| formula | symmetry | system | method | remark | result |
|---|---|---|---|---|---|
| cubic InP | F-43m | recoiling P atom, single 15.7 eV recoil along [0.17 -1 0.01] in a 144-atom cell at 0 K, 4-fold In coordination, launched 48° from the vector to a bonded neighbour, initial line of flight passing 1.7 Å from the In atom 4.6 Å ahead | r2SCAN molecular dynamics | - | kinetic energy of the struck atom (at 3.42 fs) 15.13 eV; kinetic energy of the struck atom (at 5.76 fs) 14.17 eV; kinetic energy of the struck atom (at 8.18 fs) 12.87 eV; kinetic energy of the struck atom (at 12.06 fs) 10.77 eV; kinetic energy of the struck atom (at 17.77 fs) 9.05 eV; kinetic energy of the struck atom (at 25.39 fs) 8.43 eV |
| InGaAs2 | - | recoiling In atom, CuAu-ordered zinc blende structure, bonded to 4 As, 144-atom cell at 0 K, kicked along [1 0.68 -0.52], 62° from pointing at a bonded neighbour, on a line that passes 1.3 Å from the As atom 4.7 Å ahead, one trajectory after a recoil of 10.9 eV | r2SCAN molecular dynamics | - | kinetic energy of the struck atom (at 7.84 fs) 10.52 eV; kinetic energy of the struck atom (at 10.51 fs) 10.30 eV; kinetic energy of the struck atom (at 15.95 fs) 9.77 eV; kinetic energy of the struck atom (at 24.42 fs) 8.88 eV; kinetic energy of the struck atom (at 33.28 fs) 8.13 eV; kinetic energy of the struck atom (at 49.07 fs) 6.65 eV |
| InGaZnO4 | - | recoiling O atom, layered, Ga/Zn-ordered structure, axes b < a < c, bonded to 1 Ga and 3 In, 182-atom cell at 0 K, kicked along [-0.93 1 -0.13], 51° from pointing at a bonded neighbour, on a line that passes 0.7 Å from the O atom 3.3 Å ahead, one trajectory after a recoil of 20.6 eV | r2SCAN molecular dynamics | may be off, as a trajectory didn't conserve energy well | kinetic energy of the struck atom (at 28.31 fs) 6.26 eV; kinetic energy of the struck atom (at 41.35 fs) 2.66 eV; kinetic energy of the struck atom (at 62.16 fs) 2.26 eV; kinetic energy of the struck atom (at 92.79 fs) 0.76 eV; kinetic energy of the struck atom (at 140.37 fs) 0.22 eV; kinetic energy of the struck atom (at 207.97 fs) 0.06 eV |
| SiO2 | - | recoiling O atom, alpha-quartz phase, 2 bonds to silicon, simulation cell of 180 atoms at 0 K, initial velocity roughly 3° from [10-10] and 28° from head-on to a bonded neighbour, Si atom 1.4 Å forward along that line and 0.8 Å off it, one run with recoil energy 35.7 eV | r2SCAN molecular dynamics | - | kinetic energy of the struck atom (at 313.4 fs) 0.13 eV |
| AlF3 | - | recoiling F atom, α-AlF3 structure, bonded to 2 Al, 176-atom cell at 0 K, kicked about 3° off [-1010], 78° from pointing at a bonded neighbour, on a line that passes 0.2 Å from the F atom 3.4 Å ahead, one trajectory after a recoil of 20.6 eV | r2SCAN molecular dynamics | - | kinetic energy of the struck atom (at 340.92 fs) 0.13 eV |